Calculated properties

m-ZrO₂(1̄11) fluorinated to 18.0 F per nm², reaction Zr(SCH3)2* + 2 F* → Zr vacancy + ZrF2(SCH3)2(g) at a top Zr atom (originally bonded to 6 F; already out on the surface, 6.4 Å from its lattice site), 1.33 nm² supercell with the surface rebuilt; HSE06-D3(BJ)//r2SCAN+rVV10 (remark: not checked against measurements; a state may be metastable; includes a rearrangement of the surface; the surface has many rebuilt forms, and lower ones may exist; the surface is metastable, as it has a lower form); etch product desorption energy 3.76 eV
amorphous form of ZrF₄, reaction Zr(NMe2)4* → Zr vacancy + Zr(NMe2)4(g) at a top Zr atom (originally bonded to 6 F), simulation cell with a 1.39 nm² cross-section parallel to the surface; RPBE//r2SCAN+rVV10 (remark: not checked against measurements; a state may be metastable; one site of one small amorphous model); etch product desorption energy 0.44 eV
6-fold site of α-AlF₃(011̄2), reaction Al(tfac)3* → Al vacancy + Al(tfac)3(g) (tfac = trifluoroacetylacetonate) at a top Al atom (originally bonded to 6 F), simulation cell with a 1.92 nm² cross-section parallel to the surface; ωB97M-V//r2SCAN+rVV10 (remark: not checked against measurements; a state may be metastable); etch product desorption energy 3.82 eV